tetragonal CaCl2
functional: r2SCAN+rVV10
enthalpy of formation: -2.8 eV atom⁻¹
expt.: CaCl2 (Pnnm): formation enthalpy = -795.8 kJ/mol

Sr2Rh4IrB4 (space group Fmmm)
functional: r2SCAN
volume: 14 Å3/atom

Sr2Hg3Pb (space group P3m1)
functional: r2SCAN
calculated band gap: 0.0 eV

Zr5Pb3Se (space group P6_3/mcm)
functional: r2SCAN with the coupling to phonons
electronic specific heat coefficient γ calculated with r2SCAN: 9.00 mJ/(mol K²)